Relaxed structures from a DFT study of interstitial H in amorphous In-Zn oxide (In:Zn = 1:5)

They can include metastable forms and reference structures, such as a clean host or a free molecule. Learned potentials proposed many of the starting structures, and made any amorphous part.

A periodic cell (HIn12O78Zn60, charge -1), relaxed in r2SCAN:
151
Lattice="12.2385 0 0 0 12.2385 0 0 0 12.2385" pbc="T T T"
Zn 6.07 6.489 0.039
Zn 8.799 8.273 0.019
O 9.291 10.165 0.072
O 2.048 1.712 0.295
O 11.279 3.234 0.253
Zn 7.61 3.905 0.262
Zn 10.19 5.092 0.408
O 12.016 8.743 0.401
Zn 0.868 6.638 0.457
Zn 1.188 0.027 0.727
Zn 6.354 0.026 0.724
In 10.252 1.463 0.762
Zn 4.065 2.085 0.808
Zn 0.889 3.211 0.758
O 1.933 4.889 0.778
H 7.903 0.372 1.2
O 6.432 2.778 1.176
O 11.455 12.034 1.153
O 4.588 0.259 1.479
O 8.535 5.151 1.517
O 11.507 6.034 1.599
Zn 3.762 10.637 1.567
O 6.644 10.446 1.71
Zn 10.903 7.93 1.848
Zn 1.053 9.337 1.768
Zn 8.593 10.188 1.883
O 5.901 6.141 1.996
In 3.988 7.114 2.033
O 1.887 7.549 1.96
O 8.993 8.199 2.094
O 1.94 11.027 2.168
Zn 7.452 1.582 2.28
Zn 5.769 4.186 2.442
O 9.314 2.098 2.517
O 4.165 3.047 2.558
Zn 2.641 4.213 2.59
Zn 7.736 6.739 2.659
O 0.907 3.28 2.768
O 4.231 9.035 2.813
Zn 8.884 4.074 3.012
Zn 11.808 4.676 2.984
O 11.719 9.396 3.028
Zn 11.113 11.259 2.952
Zn 4.506 1.137 3.287
O 3.41 5.741 3.633
In 5.964 10.126 3.64
Zn 1.602 6.734 3.716
O 9.214 10.708 3.681
O 6.493 0.924 3.854
O 7.107 3.979 3.924
Zn 0.951 1.785 3.97
O 6.915 8.336 4.037
O 11.603 0.617 4.075
O 2.806 1.032 4.2
O 10.39 3.991 4.223
Zn 2.201 11.455 4.16
Zn 10.281 2.07 4.281
O 8.784 6.412 4.357
O 0.276 5.676 4.582
O 4.226 10.947 4.621
In 8.996 8.64 4.694
Zn 3.481 9.125 4.702
Zn 8.141 12.102 4.66
Zn 0.144 9.069 4.794
Zn 6.423 2.453 5.014
O 1.872 8.153 5.04
Zn 10.606 5.957 5.119
Zn 4.403 5.043 5.272
O 0.751 10.847 5.349
O 10.918 7.967 5.507
O 6.884 10.918 5.516
O 9.407 0.965 5.673
O 4.723 3.152 5.675
In 7.833 4.96 5.702
Zn 3.079 2.256 5.765
O 1.187 2.54 5.752
Zn 6.227 7.773 5.779
Zn 1.004 4.471 5.889
In 11.172 11.963 6.038
O 5.998 5.885 6.214
O 4.318 8.215 6.295
Zn 5.148 11.584 6.277
O 2.828 5.147 6.491
Zn 2.617 7.071 6.542
O 7.51 2.999 6.591
O 7.946 8.398 6.594
O 9.568 5.482 6.791
O 9.945 10.486 6.824
Zn 11.899 7.935 7.193
Zn 1.309 10.883 7.267
O 3.197 11.013 7.287
O 5.197 0.946 7.391
Zn 8.702 1.591 7.426
In 7.877 10.425 7.428
Zn 5.855 2.798 7.643
O 0.095 4.136 7.579
O 0.146 0.283 7.686
Zn 9.014 7.183 7.705
Zn 0.613 2.213 7.757
O 1.265 7.054 7.92
Zn 10.393 4.279 8.01
Zn 3.369 0.507 8.076
Zn 3.275 4.151 8.105
In 4.237 9.305 8.106
O 5.833 10.596 8.13
O 2.627 2.26 8.16
O 0.294 9.577 8.183
Zn 5.843 6.086 8.278
O 8.044 0.062 8.547
O 5.117 4.345 8.586
O 10.582 7.772 8.647
Zn 10.555 9.794 8.621
O 9.829 2.574 8.68
O 7.67 6.474 8.914
In 0.763 5.412 9.148
O 5.196 7.746 9.236
In 5.95 0.175 9.338
O 8.394 9.583 9.347
Zn 1.168 8.452 9.498
O 6.574 2.186 9.62
Zn 7.09 8.226 9.722
O 2.9 9.245 9.722
Zn 12.177 0.075 9.757
O 11.064 5.005 9.805
O 0.359 1.988 9.926
O 2.392 4.425 9.883
O 3.758 0.332 10.028
Zn 8.437 2.281 10.084
O 10.799 11.022 10.108
In 2.447 2.149 10.418
Zn 5.582 3.646 10.396
Zn 8.387 5.486 10.366
Zn 10.978 6.986 10.372
Zn 11.02 3.116 10.45
In 8.735 11.335 10.565
O 0.711 6.969 10.71
Zn 2.926 10.951 10.805
Zn 3.987 8.138 10.892
O 9.035 3.838 11.175
O 6.599 5.043 11.222
O 1.086 11.384 11.206
O 6.616 11.503 11.168
O 9.283 1.001 11.277
O 4.065 3.157 11.452
O 9.527 6.685 11.534
Zn 3.226 4.978 11.579
O 6.887 8.163 11.715
Zn 11.385 10.409 11.905
O 4.059 6.69 12.123
Zn 6.039 9.825 12.119
O 4.096 9.852 12.053

A periodic cell (HIn12O78Zn60, charge -1), relaxed in HSE06:
151
Lattice="12.2385 0 0 0 12.2385 0 0 0 12.2385" pbc="T T T"
Zn 6.056 6.485 0.034
Zn 8.78 8.271 0.013
O 9.271 10.168 0.07
O 11.274 3.212 0.247
O 2.037 1.71 0.278
Zn 7.618 3.91 0.261
Zn 10.184 5.096 0.405
O 12.006 8.752 0.395
Zn 0.867 6.63 0.461
Zn 1.183 0.017 0.711
Zn 6.35 0.035 0.71
In 10.246 1.458 0.755
Zn 4.037 2.078 0.796
Zn 0.882 3.205 0.762
O 1.929 4.881 0.774
H 7.902 0.354 1.229
O 6.453 2.771 1.178
O 11.448 12.043 1.155
O 4.588 0.263 1.476
O 8.54 5.144 1.522
O 11.506 6.028 1.595
Zn 3.773 10.631 1.57
O 6.624 10.45 1.725
Zn 10.901 7.931 1.84
Zn 1.05 9.326 1.761
Zn 8.573 10.174 1.887
O 5.896 6.143 1.991
In 3.987 7.107 2.03
O 1.893 7.543 1.958
O 8.984 8.19 2.068
O 1.946 11.018 2.156
Zn 7.456 1.584 2.3
Zn 5.78 4.179 2.43
O 9.323 2.087 2.508
O 4.168 3.048 2.537
Zn 2.646 4.212 2.58
Zn 7.741 6.735 2.662
O 0.912 3.279 2.768
O 4.24 9.013 2.817
Zn 8.881 4.06 3.012
Zn 11.814 4.675 2.991
O 11.723 9.394 3.02
Zn 11.12 11.26 2.956
Zn 4.51 1.149 3.272
O 3.413 5.74 3.625
In 5.959 10.118 3.646
Zn 1.613 6.734 3.723
O 9.215 10.686 3.686
O 6.495 0.931 3.869
O 7.112 3.99 3.93
Zn 0.96 1.793 3.982
O 6.922 8.352 4.05
O 11.61 0.617 4.088
Zn 2.208 11.452 4.147
O 2.815 1.027 4.204
O 10.387 3.99 4.216
Zn 10.281 2.066 4.273
O 8.776 6.426 4.369
O 0.271 5.681 4.583
O 4.226 10.924 4.618
In 8.987 8.643 4.715
Zn 3.497 9.097 4.706
Zn 8.148 12.087 4.668
Zn 0.14 9.071 4.786
Zn 6.425 2.467 5.019
O 1.868 8.154 5.043
Zn 10.597 5.965 5.118
Zn 4.406 5.047 5.287
O 0.746 10.85 5.339
O 10.908 7.982 5.511
O 6.884 10.912 5.518
O 9.414 0.961 5.671
O 4.722 3.156 5.671
In 7.834 4.965 5.7
Zn 3.085 2.248 5.766
O 1.199 2.555 5.753
Zn 6.234 7.779 5.79
Zn 1.01 4.482 5.898
In 11.175 11.967 6.041
O 6.014 5.891 6.215
O 4.318 8.214 6.316
Zn 5.149 11.575 6.278
O 2.833 5.16 6.498
O 7.513 3.012 6.59
Zn 2.604 7.079 6.553
O 7.951 8.414 6.604
O 9.558 5.479 6.789
O 9.939 10.511 6.829
Zn 11.883 7.94 7.207
Zn 1.308 10.877 7.25
O 3.197 11.01 7.296
O 5.203 0.943 7.389
Zn 8.708 1.595 7.42
In 7.878 10.435 7.434
Zn 5.866 2.796 7.649
O 0.103 4.141 7.586
O 0.147 0.283 7.673
Zn 9.011 7.182 7.709
Zn 0.63 2.216 7.758
O 1.249 7.048 7.923
Zn 10.405 4.279 8.007
Zn 3.391 0.498 8.095
Zn 3.277 4.147 8.109
In 4.245 9.315 8.111
O 5.833 10.601 8.132
O 2.637 2.253 8.161
O 0.293 9.579 8.18
Zn 5.848 6.084 8.284
O 8.04 0.065 8.545
O 5.118 4.344 8.585
Zn 10.554 9.812 8.621
O 9.827 2.578 8.678
O 10.57 7.789 8.655
O 7.669 6.478 8.919
In 0.762 5.415 9.152
O 5.194 7.754 9.229
In 5.963 0.177 9.332
O 8.382 9.601 9.345
Zn 1.176 8.451 9.49
O 6.577 2.179 9.617
Zn 12.184 0.07 9.75
Zn 7.088 8.23 9.716
O 2.908 9.24 9.714
O 11.075 5.008 9.8
O 0.37 1.987 9.921
O 2.382 4.428 9.875
O 3.767 0.337 10.036
Zn 8.444 2.276 10.085
O 10.787 11.034 10.115
In 2.446 2.146 10.41
Zn 11.025 3.122 10.445
Zn 5.582 3.636 10.392
Zn 8.378 5.494 10.382
Zn 10.98 6.986 10.367
In 8.728 11.334 10.568
O 0.71 6.968 10.707
Zn 2.932 10.946 10.797
Zn 4.001 8.143 10.891
O 9.036 3.837 11.169
O 6.593 5.035 11.226
O 1.092 11.384 11.193
O 6.615 11.507 11.16
O 9.256 0.99 11.297
O 4.054 3.151 11.437
O 9.529 6.689 11.529
Zn 3.214 4.973 11.575
O 6.87 8.163 11.707
Zn 11.359 10.416 11.912
O 4.05 6.69 12.126
Zn 6.045 9.834 12.125
O 4.101 9.852 12.051

A periodic cell (HIn12O78Zn60, charge -1), relaxed in r2SCAN:
151
Lattice="12.2385 0 0 0 12.2385 0 0 0 12.2385" pbc="T T T"
Zn 6.141 6.49 0.009
O 9.329 10.129 0.069
O 1.989 1.685 0.232
Zn 7.61 3.622 0.231
O 11.21 3.139 0.321
Zn 0.831 6.661 0.405
O 12.016 8.675 0.387
Zn 10.126 5.02 0.465
Zn 6.368 0.253 0.675
Zn 3.95 1.976 0.726
Zn 0.846 3.196 0.702
O 1.874 4.883 0.655
Zn 1.211 12.21 0.678
In 10.258 1.313 0.753
O 6.775 2.09 0.95
O 11.525 11.914 1.072
O 4.524 0.233 1.452
O 8.469 4.834 1.483
O 11.487 6.009 1.563
Zn 3.766 10.64 1.564
O 6.8 10.739 1.744
Zn 1.024 9.326 1.756
In 3.985 7.213 1.944
O 1.894 7.56 1.914
Zn 10.885 7.895 1.862
Zn 8.691 10.157 1.904
O 5.969 6.341 1.976
O 8.969 8.152 2.004
O 1.941 10.992 2.163
O 4.295 3.076 2.345
Zn 2.701 4.215 2.42
O 9.308 1.111 2.562
Zn 5.518 4.543 2.553
Zn 7.571 1.997 2.65
O 1.019 3.284 2.703
Zn 7.659 6.969 2.844
O 4.363 9.084 2.789
Zn 11.895 4.664 2.913
Zn 11.121 11.268 2.902
O 11.7 9.367 3.018
Zn 4.51 1.129 3.223
Zn 8.852 4.307 3.216
O 3.473 5.721 3.459
In 6.058 10.216 3.637
Zn 1.667 6.667 3.666
O 9.272 10.705 3.708
O 6.399 0.953 3.897
Zn 0.953 1.813 3.906
H 8.093 2.977 3.888
O 11.711 0.552 4.038
O 10.55 3.834 4.032
O 2.813 1.043 4.146
Zn 10.29 1.958 4.1
Zn 2.169 11.473 4.134
O 7.094 8.454 4.151
O 6.211 4.379 4.308
O 8.709 6.026 4.254
O 0.268 5.692 4.55
Zn 8.178 12.199 4.548
O 4.289 10.967 4.621
Zn 0.195 9.001 4.745
Zn 3.529 9.166 4.675
O 1.94 8.129 4.948
Zn 6.197 2.497 5.042
In 9.123 9.03 5.034
Zn 10.57 5.926 5.079
Zn 4.541 4.966 5.312
O 0.776 10.784 5.342
O 10.908 7.918 5.477
O 6.986 10.976 5.529
O 9.478 0.948 5.643
O 1.1 2.506 5.722
Zn 2.966 2.149 5.804
Zn 1.01 4.453 5.831
In 7.694 4.938 5.812
Zn 6.265 7.826 5.837
O 4.574 3.044 5.974
In 11.214 11.954 5.989
O 4.337 8.26 6.274
Zn 5.194 11.595 6.268
O 2.861 5.149 6.38
O 6.004 6.009 6.438
Zn 2.665 7.065 6.479
O 7.446 2.953 6.561
O 7.957 8.403 6.717
O 9.927 10.406 6.692
O 9.536 5.449 6.765
Zn 11.906 7.87 7.169
Zn 8.716 1.587 7.34
Zn 1.313 10.848 7.263
O 3.196 10.995 7.288
O 5.231 0.865 7.464
O 0.104 4.148 7.531
In 7.863 10.475 7.486
O 0.137 0.249 7.668
Zn 0.549 2.204 7.742
Zn 5.845 2.738 7.711
Zn 8.988 7.1 7.768
O 1.308 7.046 7.862
Zn 3.31 4.096 7.988
Zn 10.408 4.259 7.989
Zn 3.383 0.478 8.091
O 2.576 2.21 8.139
In 4.23 9.297 8.107
O 0.265 9.539 8.137
O 5.849 10.556 8.184
Zn 5.812 6.091 8.406
O 8.077 0.076 8.558
O 9.842 2.537 8.606
O 5.108 4.328 8.636
O 10.591 7.711 8.63
Zn 10.545 9.727 8.61
O 7.663 6.463 9.029
In 0.787 5.406 9.101
O 5.209 7.775 9.276
In 5.954 0.146 9.389
O 8.445 9.574 9.352
Zn 1.173 8.444 9.461
O 6.571 2.161 9.634
Zn 12.19 0.049 9.736
Zn 7.098 8.259 9.744
O 2.9 9.229 9.728
O 2.42 4.406 9.798
O 11.1 4.963 9.781
O 0.311 1.979 9.913
O 3.768 0.327 10.047
Zn 8.461 2.194 10
O 10.816 10.986 10.07
In 2.413 2.163 10.362
Zn 5.562 3.606 10.412
Zn 8.355 5.402 10.425
Zn 10.957 6.907 10.369
Zn 10.983 3.108 10.479
O 0.701 6.961 10.649
In 8.763 11.295 10.582
Zn 2.962 10.931 10.8
Zn 4.035 8.155 10.904
O 9.048 3.748 11.1
O 1.109 11.332 11.151
O 6.664 11.528 11.215
O 9.224 0.949 11.296
O 4.029 3.129 11.438
O 6.596 4.911 11.361
Zn 3.22 4.98 11.507
O 9.518 6.611 11.554
O 6.876 8.218 11.736
Zn 11.422 10.345 11.86
O 4.1 6.657 12.089
O 4.153 9.835 12.064
Zn 8.808 8.233 12.231
Zn 6.105 9.913 12.23

A periodic cell (HIn12O78Zn60, charge -1), relaxed in HSE06:
151
Lattice="12.2385 0 0 0 12.2385 0 0 0 12.2385" pbc="T T T"
Zn 6.131 6.477 0.021
O 9.311 10.128 0.07
O 1.986 1.685 0.215
Zn 7.614 3.611 0.222
O 11.206 3.119 0.304
Zn 0.822 6.657 0.407
O 12.003 8.679 0.379
Zn 10.124 5.016 0.463
O 1.861 4.875 0.643
Zn 6.354 0.247 0.663
In 10.253 1.311 0.741
Zn 3.941 1.984 0.715
Zn 0.837 3.186 0.698
Zn 1.208 12.207 0.661
O 6.782 2.075 0.939
O 11.521 11.926 1.069
O 4.517 0.237 1.445
O 8.477 4.802 1.476
O 11.484 6.004 1.566
Zn 3.772 10.637 1.568
Zn 1.015 9.322 1.747
O 6.783 10.73 1.759
In 3.976 7.219 1.93
O 1.894 7.563 1.906
Zn 10.883 7.896 1.856
Zn 8.673 10.14 1.91
O 5.96 6.357 1.983
O 8.962 8.144 1.997
O 1.943 10.988 2.15
O 4.288 3.081 2.333
Zn 2.688 4.211 2.399
O 9.319 1.123 2.546
Zn 7.569 1.977 2.64
Zn 5.474 4.577 2.598
O 1.01 3.278 2.696
O 4.367 9.07 2.791
Zn 11.894 4.661 2.925
Zn 7.649 6.986 2.865
Zn 11.127 11.282 2.904
O 11.699 9.375 3.009
Zn 4.512 1.147 3.205
Zn 8.859 4.315 3.216
O 3.473 5.721 3.418
In 6.052 10.207 3.644
Zn 1.678 6.67 3.663
O 9.273 10.702 3.708
O 6.396 0.96 3.905
Zn 0.961 1.824 3.922
H 8.083 2.976 3.89
O 10.547 3.835 4.039
O 11.712 0.563 4.051
Zn 10.275 1.958 4.096
Zn 2.173 11.473 4.118
O 2.821 1.038 4.15
O 7.102 8.471 4.168
O 6.211 4.387 4.326
O 8.698 6.018 4.259
O 0.268 5.7 4.549
O 4.292 10.944 4.623
Zn 8.178 12.194 4.556
Zn 0.192 9.007 4.733
Zn 3.546 9.136 4.68
O 1.936 8.128 4.948
Zn 6.217 2.506 5.049
Zn 10.562 5.94 5.079
In 9.123 9.063 5.057
O 0.77 10.789 5.33
Zn 4.573 4.957 5.372
O 10.897 7.938 5.478
O 6.989 10.97 5.53
O 9.482 0.943 5.644
O 1.122 2.524 5.725
Zn 2.98 2.143 5.8
Zn 1.016 4.467 5.839
In 7.704 4.936 5.815
Zn 6.278 7.837 5.858
O 4.587 3.034 5.989
In 11.218 11.963 5.987
O 4.339 8.255 6.294
Zn 5.196 11.582 6.271
O 2.876 5.157 6.386
O 6.038 6.018 6.45
Zn 2.651 7.068 6.484
O 7.454 2.966 6.567
O 7.968 8.425 6.725
O 9.924 10.43 6.691
O 9.532 5.454 6.767
Zn 11.891 7.875 7.18
Zn 1.309 10.844 7.244
Zn 8.724 1.591 7.337
O 3.193 10.988 7.299
O 5.238 0.854 7.467
O 0.114 4.152 7.537
In 7.862 10.486 7.494
O 0.136 0.248 7.653
Zn 0.57 2.205 7.742
Zn 5.851 2.732 7.715
Zn 8.986 7.103 7.772
O 1.291 7.036 7.861
Zn 3.311 4.09 7.999
Zn 10.419 4.259 7.983
Zn 3.406 0.465 8.114
O 2.589 2.198 8.146
In 4.237 9.303 8.111
O 0.266 9.539 8.133
O 5.85 10.557 8.182
Zn 5.828 6.089 8.418
O 8.073 0.078 8.557
O 9.843 2.539 8.602
O 5.111 4.33 8.635
O 10.582 7.729 8.637
Zn 10.547 9.742 8.61
O 7.67 6.468 9.039
In 0.783 5.407 9.104
O 5.211 7.783 9.268
In 5.965 0.144 9.385
Zn 1.182 8.438 9.45
O 8.435 9.591 9.351
O 6.571 2.149 9.631
Zn 12.193 0.044 9.73
Zn 7.1 8.26 9.744
O 2.909 9.22 9.72
O 2.407 4.408 9.789
O 11.106 4.965 9.773
O 0.324 1.976 9.906
Zn 8.466 2.181 9.997
O 3.781 0.323 10.058
O 10.808 10.992 10.075
In 2.413 2.159 10.356
Zn 5.564 3.598 10.406
Zn 8.35 5.408 10.447
Zn 10.958 6.906 10.363
Zn 10.982 3.109 10.465
O 0.699 6.958 10.644
In 8.761 11.29 10.588
Zn 2.966 10.922 10.794
Zn 4.053 8.156 10.9
O 9.044 3.738 11.084
O 1.115 11.332 11.141
O 6.664 11.522 11.206
O 9.221 0.934 11.298
O 4.018 3.127 11.416
O 6.591 4.905 11.361
Zn 3.205 4.975 11.502
O 9.524 6.613 11.554
O 6.865 8.209 11.732
Zn 11.401 10.353 11.87
O 4.093 6.655 12.09
O 4.157 9.831 12.066
Zn 8.793 8.226 12.234
Zn 6.109 9.91 12.232
